Calculated properties

RPBE predicts that a single Ir adatom on 1.5% biaxially tensile-strained Pt(111) (remark: not checked against measurements; functionals disagree on its spin) has a lowest hopping diffusion barrier of 0.493 eV.
rev-vdW-DF2 gives the band of the Si-O stretch of OH bonded to Si (mixed with the motion of the slab's own bonds; 2 modes per cell) at the reacting site before the step O-HfI3* + H2S → O-HfI2(SH)* + HI (earlier: HfI4 binds at O-H and loses I as HI) on (101) surface of α-cristobalite SiO2 with 4.9 Q³ silanols/nm² (1.6 nm² cell) (remark: such values missed their lab check in r2SCAN+rVV10) a harmonic band position averaged over modes with intensities as weights of 947 1/cm.
HSE06 ΔSCF on r2SCAN+rVV10 geometries predicts that an O atom (bonded to 2 H, and to Si of the surface) of intact adsorbed H2O on β-Si3N4 (10-10) surface without adsorbates (coverage 0.76 per nm²) (remark: its lab check passed, but had no case like this; less sure, as electrons probably drifted into a level that the hole pulls down) has a binding energy E_b of the oxygen 1s level with respect to the vacuum level of the surface without adsorbates (calibrated to one measured line) of 543.06 eV.
r2SCAN+rVV10 on rev-vdW-DF2 geometries predicts that an ordered monolayer of the carboxylic acid C13H26O2 (R-COOH → RCOO* + H*, R = dodecyl, H* on a surface anion) on bare wurtzite ZnO(10-10) (3.98 molecules per nm², 2 per cell) (remark: this kind of calculation missed its lab check; such changes were mostly too negative) has a Φ_coated − Φ_uncoated (step in E_vac at zero band bending) of -0.58 eV.